First-principles data

Task: estimate the DFT-r2SCAN result for Pt_P in chalcopyrite-type CuN2P (1 in every 8 substituted) (remark: doubtful: the moment doesn't fit the electron count, so bands are partly filled on this k-mesh).
Answer: total spin moment ms of the cell 1.103 μB and largest local magnetic moment (spin contribution) 0.297 μB

Task: estimate the r2SCAN+SOC result for the (110) MoV3 surface (space group Fm-3m, #225) (8.5 Å thick layer).
Answer: work function 4.7 eV

Task: estimate the DFT-HSE06 result for Ti_La^× in BaLaO5Ti2 (space group P4/mmm, #123) (vs. pure elements, 36 atoms/cell) (remark: doubtful: it includes the strain energy of another functional's geometry).
Answer: ΔEf 3.0 eV

Q: What does optB88-vdW give for Ge substituting for Ga (next to 1 Ga and 3 Pt) in Y3PtGa3 (space group P-1) (1 in 12)?
A: The near-Fermi-level density of states (DOS, window half-width ≈ 0.4 eV) is 0.678 states/eV per atom.

Task: estimate the MS-B86bl result for Ag_Mg in B4Co4MgSc (space group P4/mmm, #123) (1 in every 4 substituted).
Answer: near-Fermi-level density of states (DOS, window half-width ≈ 0.4 eV) 0.349 states/eV per atom

Q: What does optB88-vdW give for Cl10K4OW2 (space group Fmmm, #69)?
A: The near-Fermi-level density of states (DOS, window half-width ≈ 0.4 eV) is 0.617 states/eV per atom.

Task: estimate the r2SCAN+D3(BJ) result for Al4Se3S3 (space group Cm).
Answer: bulk modulus K 41 GPa

Task: estimate the HSEsol+SOC result for the (110) PPtS surface (space group P213, #198) (8.2 Å thick layer) (remark: doubtful: it includes the strain energy of another functional's geometry).
Answer: surface energy σ 0.7 J/m2

Q: What does DFT-PBEsol give for CoPt2 (space group I41/amd)?
A: The near-Fermi-level density of states (DOS, window half-width ≈ 0.4 eV) is 1.145 states/eV per atom, the spin polarisation in the vicinity of the Fermi level is -43.19 % and the largest local magnetic moment (spin contribution) is 1.936 μB.

Task: estimate the DFT-HSE06 result for the (001) surface of TiMoSi (space group Pnma) (12.0 Å film).
Answer: near-Fermi-level density of states (DOS, window half-width ≈ 0.2 eV) 0.510 states/eV per atom

Q: What does optPBE-vdW give for neutral antisite vanadium on the Se sublattice in a sheet of Se2V (36-atom host supercell) (remark: doubtful: the moment doesn't fit the electron count, so bands are partly filled on this k-mesh)?
A: The total spin moment ms of the cell is 5.209 μB and the largest local magnetic moment (spin contribution) is 0.692 μB.

Q: What does DFT (LDA) give for AgAu2Nb (space group P4/mmm, #123) (remark: doubtful: it includes the strain energy of another functional's geometry)?
A: The enthalpy of formation is -0.1 eV per atom.

Q: What does PET-OMat-S (machine-learned potential) give for V_In^× (site 4 of 4) in CaCu4In8 (space group C2/m, #12) (vs. pure elements, 26 atoms/cell)?
A: The ΔEf is -0.1 eV.

Q: What does DFT-r2SCAN give for the (10-10) As2HfLa surface (space group R-3m, #166) (9.2 Å thick layer)?
A: The average nearest-neighbor distance is 2.687 Å, the z_max − z_min of the slab's atomic positions is 8.514 Å and the closest atom–atom distance is 2.493 Å.

Q: What does DFT-r2SCAN give for Sn_Rh^× (site 2 of 3) in BiRh4Sn3Sr2 (space group P-4m2, #115) (30-atom host supercell)?
A: The near-Fermi-level density of states (DOS, window half-width ≈ 0.4 eV) is 0.540 states/eV per atom.

Task: estimate the HISS result for Sn4Ti6Zr (space group R-3m, #166).
Answer: near-Fermi-level density of states (DOS, window half-width ≈ 0.4 eV) 0.672 states/eV per atom

Task: estimate the DFT-HSE06 result for O3SrTi (space group R-3, #148).
Answer: calculated minimum direct band gap 5.450 eV
In the lab, O3SrTi (cubic perovskite) shows a smallest direct gap of 3.75 eV (Γ-Γ).

Q: What does DFT-HSE06 give for the (001) Al4NiSi2Y2 surface (space group I4/mmm, #139) (9.5 Å thick layer)?
A: The calculated band gap is 0.0 eV.

Task: estimate the HISS result for the (110) cubic F6GeK2 surface (11.6 Å thick layer).
Answer: ionization potential (IP) 11.1 eV

Task: estimate the DFT-PBEsol result for CdCu2GeS2Se2 (space group Fmm2, #42).
Answer: strong-absorption onset (α = 10 μm⁻¹) 1.258 eV, reflectance at 589 nm 26.15 %, n at 589 nm 2.815, extinction coefficient at 589 nm 0.833, n at 193 nm 2.028 and extinction coefficient at 193 nm 1.905

Q: What does r2SCAN+SOC give for the (110) surface of YbPb (space group P4/mmm) (12.5 Å film) (remark: doubtful)?
A: The work function is 3.3 eV.

Task: estimate the DFT (LDA) result for Mg5O6V (space group C2/m, #12).
Answer: largest local magnetic moment (spin contribution) 3.034 μB

Q: What does DFT-r2SCAN give for H_i^× in MnNa2O4Sn (space group P2/m, #10) (vs. pure elements, 32 atoms/cell)?
A: The ΔEf is 1.8 eV.

Task: estimate the r2SCAN+D3(BJ) result for V_Se^× (site 6 of 6) in ordered Sn0.75Ge0.25S0.5Se1.5 (space group P3m1, #156) (vs. pure elements, 36 atoms/cell).
Answer: ΔEf 0.5 eV

Task: estimate the DFT-PBEsol result for a (010) film of MnIr5 (about 11 Å thick, with Pt for the outermost Ir).
Answer: average nearest-neighbor distance 2.650 Å, distance between the outermost atomic planes 9.387 Å and distance from a substituent to the closest unsubstituted atom of the slab 2.660 Å

Q: What does DFT (LDA) give for the (110) C3Cr2Ta2 surface (space group C2/m, #12) (8.6 Å thick layer)?
A: The work function is 3.7 eV.

Task: estimate the r2SCAN+rVV10 result for the (11-20) As2La2Rh surface (space group P63/mmc, #194) (4.2 Å thick layer).
Answer: near-Fermi-level density of states (DOS, window half-width ≈ 0.2 eV) 0.734 states/eV per atom

Q: What does rVV10 give for Fe substituting for Mo (3-fold site) in MoVS3Te (space group P3m1) (1 in 6)?
A: The near-Fermi-level density of states (DOS, window half-width ≈ 0.4 eV) is 0.457 states/eV per atom, the spin polarisation in the vicinity of the Fermi level is -15.51 %, the total spin moment ms of the cell is 5.844 μB and the largest local magnetic moment (spin contribution) is 0.885 μB.

Task: estimate the vdW-DF-cx result for the (010) surface of Hg2Zn3S4Se (space group Cm) (5.9 Å film).
Answer: ionization potential (IP) 5.6 eV

Task: estimate the r2SCAN+SOC result for V_B^× in B2BaLaPt8 (space group P6/mmm, #191) (vs. pure elements, 36 atoms/cell) (remark: doubtful: it includes the strain energy of another functional's geometry).
Answer: ΔEf 1.0 eV

Q: What does DFT-PBEsol give for the (001) thenardite-type Cd2O4Si surface (14.8 Å thick layer)?
A: The electron affinity (EA) is 5.4 eV.

Q: What does HSE12+SOC give for the (11-20) ordered K0.5Na0.5HgBr3 surface (space group R-3, #148) (7.1 Å thick layer)?
A: The calculated band gap is 4.0 eV.